## amorphous InGaZnO4 (cooled at 3 K/ps), O atom (of a hydroxyl; neighbours Ga at 1.95 Å (which has 5 O), In at 2.14 Å (6 O); H at 0.982 Å; 0.98 Å from the defect) at interstitial H (charge +1; as a hydroxyl; nearest metals Ga at 2.3 Å, Ga at 2.7 Å, In at 2.8 Å, Zn at 2.9 Å and In at 3.0 Å), 1 eV broadening, energy scale calibrated to ZnO's measured peak
r2SCAN with a full core hole results
remark: such values missed their lab check; a learned potential made the glass; includes a lasting rearrangement of the glass
O K-edge onset energy (σ = 0.25 Mb): 533.42 eV
O K-edge absorption centroid position in the 528–548 eV window: 539.64 eV
energy of the 1st of 2 peaks in the oxygen K-edge X-ray absorption spectrum: 535.8 eV
O K-edge XAS peak position (peak 2 of 2): 538.4 eV